Calculated properties

Crystal  Symmetry  System  Functional  Computed band gap [eV]
orthorhombic Co1 Mn1 Ni1 Pt1  #47  under biaxial strain of +4.5% in the (001) plane, other dimensions fixed  LDA  0.0